Within LDA, Cu6RhIr (space group P-6m2, hexagonal) is found to have a volume of 11.7 Å3/atom. Within PBEsol, Zn5Mg3O8 (space group P3m1, trigonal) (+2% [1-100] uniaxial strain) is found to have a cell length a of 3.299 Å, a lattice constant c of 20.53 Å, a calculated density of 4.595 g cm⁻³, an avg. NN distance rNN of 1.977 Å, a distance from zinc to the closest atom in its first coordination shell of 1.979 Å and a longest Zn bond length in the first coordination shell of 1.995 Å. Within LDA, chalcopyrite zinc germanium diarsenide is found to have a formation energy per atom of -0.14 eV/atom. Experimentally, ZnGeAs2 (I-42d) has a formation enthalpy of -73.2 kJ/mol. GaAlAg2S4 (space group I-4, tetragonal) was studied in LDA, where its single-crystal elastic constant C13 equals 68.96 GPa, its single-crystal elastic constant C33 equals 94.01 GPa, its single-crystal elastic constant C44 equals 27.17 GPa, its Poisson's ratio (Hill) equals 0.370, its vL (polycrystal) equals 4.937 km/s and its shear sound speed (polycrystalline) equals 2.241 km/s.